| Compound | Symmetry | System | Theory | Remark | Electron work function [eV] |
|---|---|---|---|---|---|
| Cr<sub>2</sub>RhN | R3m | (11-20) face, 5.4 Å film | hybrid DFT (HSE06) | doubtful | 4.47 |
| Y<sub>2</sub>HfRh<sub>2</sub> | P4/mbm | (100) face, 10.4 Å film | v2-sregTM | - | 3.37 |